DFT results

With DFT (r2SCAN), we obtain for CdBe$_{4}$S$_{3}$Te$_{2}$ (Imm2) an electron band mass of 0.62 m_e.

With r2SCAN+SOC, we obtain for K$_{2}$Ga$_{2}$As$_{3}$ (P2$_{1}$/c) (+0.75% uniaxial strain along [100]) an electron band mass of 0.19 m_e.

Calculations on ordered LaTa$_{0.5}$Nb$_{0.5}$O$_{4}$ (C2) (+0.8% biaxial strain in the (100) plane) with TASK yield an electron band mass of 2.82 m_e.

Calculations on Ga$_{2}$Al$_{4}$P$_{3}$Sb$_{3}$ (P-4m2) (-2.4% biaxial strain in the (001) plane) with hybrid DFT (HSE06) yield an electron band mass of 0.27 m_e.

Calculations on strontium metaniobate (SrNb$_{2}$O$_{6}$) (Pbcn) with DFT (r2SCAN) (remark: doubtful) yield an electron band mass of 4.40 m_e.

With DFT (PBEsol), we obtain for Na$_{2}$PuCl$_{6}$ (C2/m) (remark: doubtful) an electron band mass of 6.22 m_e.

Calculations on bismuth antimonate (BiSbO$_{4}$) (I4$_{1}$/amd) (on the lattice of BiVO4) with DFT (PBEsol) (remark: doubtful: two programs disagree under PBEsol) yield an electron band mass of 0.91 m_e.

With DFT (r2SCAN), we obtain for GeSiO4 (C2) an electron band mass of 0.56 m_e.

With DFT (r2SCAN), we obtain for Rb$_{2}$MgPo$_{2}$ (Ibam) an electron band mass of 0.20 m_e.

Calculations on Sn3P4 (P-43m) (+1.6% biaxial strain in the (111) plane) with vdW-DF3-opt2 yield an electron band mass of 0.36 m_e.

Calculations on C$_{6}$H$_{2}$Cl$_{2}$O$_{4}$ (P2$_{1}$/c) (+1% biaxial strain in the (001) plane) with DFT (r2SCAN) yield an electron band mass of 3.73 m_e.

With DFT (PBEsol), we obtain for Mg$_{4}$Zn$_{3}$O$_{7}$ (R3m) an electron band mass of 0.32 m_e.

With DFT (PBEsol), we obtain for Rb$_{2}$Li$_{2}$ZrS$_{4}$ (C222) an electron band mass of 1.18 m_e.

With vdW-DF2, we obtain for tialite (aluminum titanate) an electron band mass of 2.51 m_e.

With rVV10, we obtain for C2H4N4 (P21/c) (at 1 GPa) an electron band mass of 1.06 m_e.

With DFT-LDA, we obtain for LiBaAgHfS$_{4}$ (P-42c) an electron band mass of 0.61 m_e.

With hybrid DFT (HSE06), we obtain for BaTiIrGa (F-43m) (remark: doubtful) an electron band mass of 0.68 m_e.

With TASK, we obtain for SrGeTe2 (P4/mmm) an electron band mass of 0.10 m_e.

Calculations on ordered Na$_{2}$Li$_{2}$Hf$_{0.5}$Ti$_{0.5}$O$_{4}$ (P-1) with DFT (PBEsol) (remark: doubtful) yield an electron band mass of 2.04 m_e.

Calculations on ordered Cd$_{0.2}$Zn$_{0.8}$Se$_{0.6}$Te$_{0.4}$ (Cm) (-0.8% biaxial strain in the (001) plane) with hybrid DFT (HSE06) yield an electron band mass of 0.12 m_e.

Calculations on C$_{5}$H$_{7}$N$_{11}$O$_{6}$ (P-1) (at 0.5 GPa) with r2SCAN+D4 (remark: doubtful) yield an electron band mass of 4.01 m_e.

Calculations on GeHF$_{3}$ (P6$_{3}$) (at 8 GPa) with r2SCAN+rVV10 (remark: doubtful) yield an electron band mass of 2.93 m_e.

Calculations on ordered BaSrSi$_{0.5}$Ge$_{0.5}$ (P-4m2) with DFT (r2SCAN) (remark: doubtful) yield an electron band mass of 1.11 m_e.

With hybrid DFT (HSE06), we obtain for PbZn$_{2}$Se$_{2}$Te (P3m1) an electron band mass of 0.70 m_e.